formula	space group	system	functional	remark	result
ScAlTe₂	No. 187	superlattice with 2/2 periodicity	DFT-LDA	-	volume 24.8 Å³/atom
Ni₃Pd₃Sn₂	No. 25	superlattice with 1/1 periodicity	MACE-MPA-0 (machine-learned potential)	-	shear modulus (Hill average) 44.83 GPa; Young's modulus (Hill average) 122.0 GPa; highest zone-centre vibration of the computed cell 208.7 cm⁻¹; Poisson's ratio (Hill average) 0.360; longitudinal speed of sound in a polycrystal 4.474 km/s; transverse speed of sound in a polycrystal 2.090 km/s
BaSrMg₂Co₂Ga₄	No. 123	superlattice with 1/1 periodicity	r2SCAN meta-GGA	-	bulk modulus 64 GPa
LuScMn2Ru2Si2Ge2	C222	1 + 1 superlattice	vdW-DF2	-	density of states within about 0.4 eV of the Fermi level 0.482 states/eV per atom; spin polarisation near the Fermi level 1.10 %; largest spin moment on one atom 2.644 μB
Co₄Mn₂GaSi	No. 129	superlattice with 2/2 periodicity	DFT (PBEsol)	-	density of states within about 0.4 eV of the Fermi level 0.479 states/eV per atom; spin polarisation near the Fermi level 68.53 %; largest spin moment on one atom 2.826 μB
VB	No. 62	-	vdW-DF2	-	density of states within about 0.4 eV of the Fermi level 0.312 states/eV per atom
Cs₂LaScCd₂S₆	No. 12	superlattice with 1/1 periodicity	HSE12s	-	median energy of the optical transitions 7.200 eV
Ca₄Pt₄AlCd	No. 47	superlattice with 1/1 periodicity	DFT (PBEsol)	-	density of states within about 0.4 eV of the Fermi level 0.397 states/eV per atom
GeGaBiSe	No. 156	-	MACE-MPA-0+D3(BJ) (machine-learned potential)	-	volume 28.0 Å³/atom
LaCuHgAu	No. 38	superlattice with 1/1 periodicity	r2SCAN meta-GGA	-	mean distance from Hg to its 10 nearest neighbours 3.054 Å
SnGeSe₄	No. 17	superlattice with 4/4 periodicity	r2SCAN+D3(BJ)	-	onset of strong absorption (10 per μm) 2.316 eV; reflectance at 589 nm 29.10 %; refractive index at 589 nm 3.341; extinction coefficient at 589 nm 0.059; refractive index at 193 nm 1.905; extinction coefficient at 193 nm 1.800
Cd₄MgHgSe₄Te₂	No. 25	superlattice with 1/1 periodicity	DFT-LDA	doubtful: it includes the strain energy of another functional's geometry	formation energy -0.50 eV/atom